Crystal  Space group  Theory  Result
Y6Bi3SbAs2  No. 12  r²SCAN+rVV10  elastic constant C46 -9.6 GPa
BaNi2V2O8 (barium nickel vanadate)  No. 148  r²SCAN+U  main component V_zz of the EFG tensor at Ba 4.07 ×10²¹ V/m²; EFG asymmetry parameter η at the Ba site 0.00; magnitude of the Ba quadrupole coupling constant 23.2 MHz; maximum barium nuclear quadrupole resonance (NQR) frequency 11.6 MHz; main component V_zz of the EFG tensor at Ni 0.33 ×10²¹ V/m²; EFG asymmetry parameter η at the Ni site 0.00
Tl2GdP2S7  C2/m  r²SCAN+rVV10  main component V_zz of the EFG tensor at Gd -14.3 ×10²¹ V/m²; EFG asymmetry parameter η at the Gd site 0.38; magnitude of the Gd quadrupole coupling constant 440 MHz; maximum gadolinium nuclear quadrupole resonance (NQR) frequency 225 MHz
ScHfN2  No. 194  r2SCAN  L* 63; CIELAB red-green coordinate a* 10; CIE b* 25; C* 27
Mg3RhIr2Ga3  No. 189  r2SCAN  4d-projected local density of states at the Fermi level per eV per rhodium atom 0.41; 5d-projected local density of states at the Fermi level per eV per iridium atom 0.41; 4s-projected local density of states at the Fermi level per eV per gallium atom 0.075; 4p-projected local density of states at the Fermi level per eV per gallium atom 0.44
Rb3NbPo2Se2  No. 42  r²SCAN+rVV10  E(VB) − E(VB−1) 0.25 eV
AcRhSiN  No. 129  r2SCAN  density of states at the Fermi energy 0.28 per eV per atom
Sc2Zr3Ni4  P21/c  r2SCAN  E_f -0.34 eV per atom
BiBO3 (bismuth orthoborate)  No. 33  r2SCAN  conduction-band effective mass along c 0.66 m_0; electron effective mass along the a axis 1.4 m_0; effective electron mass in the b direction 2.1 m_0
CsKPbO3  C2/c  HSE06  calculated smallest direct band-gap energy E_g,dir 2.86 eV; calculated E_g (with SOC) 2.87 eV; calculated E_g^dir (with SOC) 2.87 eV
GdPuO4  No. 141  r²SCAN+U  E_f -3.44 eV per atom
Ce3AsS5Cl2  No. 9  r2SCAN  formation energy relative to the convex hull 0.0 meV/atom; cohesive energy of the solid 4.93 eV per atom; density 4.46 g/cm^3
Sc4AsSe3  I4/mmm  r2SCAN  optical dielectric constant (real part, 633 nm) 0.29; imaginary part of the relative permittivity at 633 nm 2.4
NiSnF6  No. 148  GW (G₀W₀@r²SCAN)  calculated E_g (with SOC) 6.16 eV; Z factor at the valence band edge 0.74; quasiparticle residue at the bottom of the conduction band 0.86
BaMgGe  No. 129  r2SCAN  solar energy absorption of an opaque layer 56 %; visible light transmittance of a 10 nm film 20 %; width of the hyperbolic region 0.00 eV; mean interband ε″ (800–2500 nm) 4.9
La6RuBr10  No. 2  HSE06  calculated smallest direct band-gap energy E_g,dir 0.82 eV; calculated E_g (with SOC) 0.74 eV